Simulation summary

H-elimination step cyclo[CCH2CH2CHCHCHCH2CH]* → cyclo[CCCH2CH2CHCHCHCH2]* + H* on an IrAl(110) slab with Al/Ir termination; rev-vdW-DF2; breaking C-H bond distance at the TS 1.42 Å; imaginary frequency of the transition state (magnitude, rigid slab) 659 1/cm; net QTAIM charge on the adsorbate in the transition state -0.88 e; ZPE difference between transition state and initial state -0.07 eV
the reaction HCHO* → HCO* + H* on Pt(111); rev-vdW-DF2; breaking C-H bond distance at the TS 1.22 Å; imaginary frequency of the transition state (magnitude, rigid slab) 88 1/cm; net QTAIM charge on the adsorbate in the transition state -0.23 e; ZPE difference between transition state and initial state -0.11 eV
the reaction CH3CHC* → CH2CHC* + H* on Ru/Si-terminated CsCl-type RuSi(110); rev-vdW-DF2; breaking C-H bond distance at the TS 1.73 Å; imaginary frequency of the transition state (magnitude, rigid slab) 777 1/cm; net QTAIM charge on the adsorbate in the transition state -1.08 e; ZPE difference between transition state and initial state -0.20 eV
the reaction CH2CCH2* → CH2CCH* + H* on Si-terminated MnP-type RhSi(011) (axes b < a < c); rev-vdW-DF2; breaking C-H bond distance at the TS 1.74 Å; imaginary frequency of the transition state (magnitude, rigid slab) 667 1/cm; net QTAIM charge on the adsorbate in the transition state -1.36 e; ZPE difference between transition state and initial state -0.15 eV
cyclo[C(CH3)CH2CH2CH2CH2]* + * → cyclo[C(CH3)CH2CH2CH2CH]* + H* over Ir(111); rev-vdW-DF2; breaking C-H bond distance at the TS 1.42 Å; imaginary frequency of the transition state (magnitude, rigid slab) 578 1/cm; net QTAIM charge on the adsorbate in the transition state 0.05 e; ZPE difference between transition state and initial state -0.08 eV
the reaction cyclo[CH2CH2CH2CH2CH2]* → cyclo[CH2CH2CH2CH2CH]* + H* on Si-terminated ZrSi2(021) (axes c < a < b); rev-vdW-DF2 (remark: the barrier may be too low, as DFT didn't follow the whole path); breaking C-H bond distance at the TS 1.80 Å; imaginary frequency of the transition state (magnitude, rigid slab) 142 1/cm; net QTAIM charge on the adsorbate in the transition state -0.85 e; ZPE difference between transition state and initial state -0.14 eV
formation of Rh(CH3C(O)CHC(CH2)O)(acac)2* + H* from Rh(acac)3* on Rh(211), acac: acetylacetonate; rev-vdW-DF2; breaking C-H bond distance at the TS 1.44 Å; imaginary frequency of the transition state (magnitude, rigid slab) 691 1/cm; net QTAIM charge on the adsorbate in the transition state -0.50 e; ZPE difference between transition state and initial state -0.20 eV
elementary step cyclo[C(CCH)CHCH(O)CHCH]* + O* -> cyclo[C(CC)CHCH(O)CHCH]* + OH* on the Ru(10-11) surface; rev-vdW-DF2; breaking C-H bond distance at the TS 1.43 Å; transition-state H–O distance for the bond being formed 1.26 Å; imaginary frequency of the transition state (magnitude, rigid slab) 1663 1/cm; net QTAIM charge on the adsorbate in the transition state -2.08 e; ZPE difference between transition state and initial state -0.15 eV